* VSbO₄ (No. 15): r2SCAN atomic volume 13.2 A^3/atom
* Pt₂ThSe₄ (No. 9): r²SCAN+rVV10 theoretical density 9.32 g/cm³, energy above the convex hull of competing phases 45 meV atom⁻¹, cohesive energy of the solid 5.25 eV/atom
* Ba₃ZnTe₂S₃ (No. 176): r²SCAN+rVV10 elastic shear modulus 14 GPa, tensile modulus 36 GPa
* BiSbS₃ (No. 62), carriers: electrons: HSE06 with spin-orbit coupling where it matters electron band mass 0.56 m0
* ZrTi₅C₃ (No. 12): linear response in r²SCAN electron-phonon coupling parameter λel-ph 0.37
* BaLaO2 (I41/amd): r2SCAN bulk modulus K 100 GPa
* Co₄Al₂O₉ (No. 165), (011̄3) surface, non-spin-polarized: r2SCAN (remark: may be polar) surface energy 2.21 J/m²
* KSbO(OH)₄ (No. 2): G0W0 from r²SCAN (with r²SCAN's spin-orbit coupling added) calculated lowest direct energy gap at the G0W0 level including spin–orbit interaction 6.61 eV, calculated minimum direct gap minus fundamental gap from G0W0 with spin-orbit coupling 0.05 eV